DFT results

A surface Hf atom (bonded to 6 O, and to O of the adsorbate; 1.6 Å below the adsorbate-free surface's top heavy atom; one of 2 alike) beside the adsorbed product of the step O-H* + Hf(OiPr)4 → O-Hf(OiPr)3* + iPrOH on surface-hydroxylated m-HfO2(-111) (2.3 OH_t and 2.3 OH_br per nm²) (surface concentration Γ = 0.76 nm⁻²) was studied in PBEsol ΔSCF on r2SCAN+rVV10 geometries (remark: its lab check passed, but had no case like this; its calibration, in a metal, may not carry over; the product may have lower forms; less sure for a transition metal in a compound), where its Hf 4f7/2 BE (vs. E_vac of the adsorbate-free surface, one-point calibration to experiment) equals 21.11 eV.